First-principles data

Calculations on LiMnIrO6 (space group P312, no. 149) with r²SCAN (remark: doubtful) yield a lattice constant a of 4.974 Å, a lattice constant c of 4.461 Å, a density of 6.081 g/cm³, a mean distance to the nearest neighbour of 1.910 Å and a shortest distance between two atoms of 1.873 Å.